{"compound": "BaLaMnNbO6", "space_group": "P1", "method": "r2SCAN+U", "elastic constant C11 [GPa]": 247, "elastic constant C12 [GPa]": 105, "elastic constant C13 [GPa]": 93.4, "elastic constant C22 [GPa]": 221, "elastic constant C23 [GPa]": 90.0, "elastic constant C33 [GPa]": 216}
{"compound": "LaBiO3", "space_group": "Pnma", "method": "r²SCAN", "unsigned quadrupole coupling constant (QCC) of Bi [MHz]": 297, "highest pure quadrupole resonance frequency of bismuth [MHz]": 46.9}